First-principles data

Calculations on RbGeClF2 (P21/m) with r2SCAN+rVV10 yield an electron effective mass m_e* along the a direction of 1.2 m0, an electron effective mass along b of 2.2 m0 and an electron effective mass perpendicular to the ab plane of 44 m0.

Calculations on Zn5Se4S (R3m) with r2SCAN meta-GGA yield an electron effective mass of 0.15 m0.

Calculations on CoMnIO6 (P-31c) with r2SCAN+U yield a first-neighbor distance r(I–O) of 1.89 Å, a first-neighbor distance r(Co–O) of 1.90 Å and a first-neighbor distance r(Mn–O) of 2.20 Å.

Calculations on Ni2RhZn6 (P-3m1) with r2SCAN meta-GGA yield a wavelength of the dip in R(λ) of 420 nm and a R at the reflectance dip of 41 %.

Calculations on Si (Imma) with r2SCAN meta-GGA yield an electron effective mass m_e* along the a direction of 0.27 m0, an electron effective mass along b of 0.35 m0 and a c-axis electron effective mass of 0.36 m0. Measurements on Si (phase not stated) find an electron mass of 0.19 m_e (lowest value of the anisotropic mass) and an electron mass of 0.19 m_e (smallest effective mass).

Calculations on CaMgBi2 (I4/mmm) with r2SCAN+rVV10 yield a Bader volume averaged over Ca sites of 16.0 Å^3, a Bader volume averaged over Mg sites of 7.9 Å^3 and a Bader volume averaged over Bi sites of 46.9 Å^3.

With r2SCAN meta-GGA, we obtain for Cs2LiCo(CN)6 (Fm-3m) a linear pressure coefficient of E_g of 54.5 meV/GPa, a calculated band gap volume deformation potential of -1.55 eV, a calculated dE_g^dir/d ln V of -1.75 eV and a bulk modulus (K) of 28.4 GPa.

With r2SCAN meta-GGA, we obtain for KPt3AlO8 (Cm) a cohesive energy including spin-orbit coupling of 4.63 eV per atom.

Calculations on Y6C4Te (Cmcm) with r2SCAN meta-GGA yield a density of states at the Fermi level of 0.22 per eV per atom.

Calculations on La5YIn4 (P4/mmm) with r2SCAN meta-GGA yield a free-carrier plasma frequency of 2.48 eV, a r.m.s. Fermi speed of 3.18 ×10⁵ m/s, a ρ_0 × λ of 30.4 ×10⁻¹⁶ Ω m², a smallest intraband plasma frequency of 1.22 eV, a maximum Drude plasma frequency of 2.91 eV and a resistivity × MFP along the best axis of 22.2 ×10⁻¹⁶ Ω m².

Calculations on HfCo2Pd (P4/mmm) with r2SCAN meta-GGA yield an ε″ (interband, 3 eV) of 23 and an ε″ (interband, 5 eV) of 7.3.

With r2SCAN meta-GGA, we obtain for Ca2Zn7 (R-3m) a calcium 3d density of states at the Fermi energy per eV per calcium atom of 0.50 and a zinc 3d density of states at the Fermi energy per eV per zinc atom of 0.006.

Calculations on BaHg4 (I4/mmm) with r2SCAN meta-GGA yield a wavelength of the dip in R(λ) of 440 nm and a R at the reflectance dip of 58 %.

With r2SCAN meta-GGA, we obtain for LiGdPdSn (F-43m) a DOS effective mass m_d* of the conduction band of 3.4 m0, an effective density of states in the conduction band at 300 K of 1.6e+20 per cm³, an energy separation to the next conduction band of the same spin of 0.94 eV, an effective mass (holes) of 0.27 m0, an effective hole mass for density of states calculations of 1.2 m0 and a valence-band effective DOS at 300 K of 3.1e+19 per cm³.

With r2SCAN meta-GGA, we obtain for Sr2Te3O8 (C2/c) a Pugh's ductility index (B/G) of 2.07, a longitudinal sound velocity v_L of 2.81 km/s, a shear wave velocity of 1.52 km/s, an average sound speed v_avg of 1.70 km/s, a Θ_D of 181 K and a glass limit of κ_lat of 0.42 W/m·K.

With r2SCAN meta-GGA, we obtain for ScCoGe (P-62m) a 3d-projected electron count per Sc site in the occupied bands of 1.9, an occupied Sc 3d band center relative to the Fermi level of -2.06 eV, a 3d-projected electron count per Co site in the occupied bands of 7.8, an occupied Co 3d band center relative to the Fermi level of -2.15 eV, a 4s-projected electron count per Ge site in the occupied bands of 1.4 and an occupied Ge 4s band center relative to the Fermi level of -9.12 eV.

Calculations on C38H34Br2P2Pd (P-1) with r2SCAN+rVV10 yield an E above hull of 151 meV per atom, a cohesive energy (E_coh) of 5.05 eV per atom and a volumetric mass density of 1.71 g/cm3.

Calculations on BaBe2Si2O7 (Pmn21) with HSE06 hybrid DFT yield a calculated energy band gap of 7.64 eV.

Calculations on BaHfRuO6 (P312) with r2SCAN meta-GGA yield a Pugh's ductility index (B/G) of 3.14, a longitudinal sound velocity v_L of 4.55 km/s, a shear wave velocity of 2.15 km/s, an average sound speed v_avg of 2.42 km/s, a Θ_D of 288 K and a glass limit of κ_lat of 0.79 W/m·K.

Calculations on C3H12CuN2O9S (P-1) with r2SCAN+rVV10 yield a 2p-projected electron count per C site in the occupied bands of 2.2, a carbon 2p band centre (filled states only, valence band top at zero) of -6.40 eV, a 2p-projected electron count per O site in the occupied bands of 4.9, an oxygen 2p band centre (filled states only, valence band top at zero) of -4.37 eV, a 3p-projected electron count per S site in the occupied bands of 1.2 and a sulfur 3p band centre (filled states only, valence band top at zero) of -6.85 eV.

With r2SCAN meta-GGA, we obtain for AgInMo2O8 (P-3m1) an EFG tensor eigenvalue V_zz for Mo of 2.12 ×10²¹ V/m², an asymmetry parameter of the electric field gradient at Mo of 0.00, a Mo quadrupolar coupling magnitude of 1.13 MHz and a highest-frequency Mo NQR line of 0.339 MHz.

With r2SCAN+rVV10, we obtain for CeSI (Pbca) a DOS effective mass m_d* of the conduction band of 22 m0, an effective density of states in the conduction band at 300 K of 2.6e+21 per cm³, an energy separation to the next conduction band of the same spin of 0.00 eV, an energy separation to the opposite-spin conduction band minimum of 0.40 eV, an effective mass (holes) of 44 m0 and an effective hole mass for density of states calculations of 9.9 m0.

With r2SCAN+rVV10, we obtain for LaAgSb (P63/mmc) a free-carrier plasma frequency of 0.94 eV, a r.m.s. Fermi speed of 3.24 ×10⁵ m/s, a ρ_0 × λ of 196 ×10⁻¹⁶ Ω m², a smallest intraband plasma frequency of 0.90 eV, a maximum Drude plasma frequency of 0.96 eV and a resistivity × MFP along the best axis of 195 ×10⁻¹⁶ Ω m².

With r2SCAN+U+rVV10, we obtain for CsYNiCl6 (P312) an electron effective mass in the ab plane of 27 m0.